First-principles data

crystal	symmetry	method	mean atomic volume [A^3/atom]
Ti6O2N	P-31m	r2SCAN meta-GGA	12.1
PbZrO4	I41/a	PBE0	12.0
SnPtYLi	F-43m	r2SCAN+rVV10	18.6
Pt4Pd	Immm	DFT (PBEsol)	14.9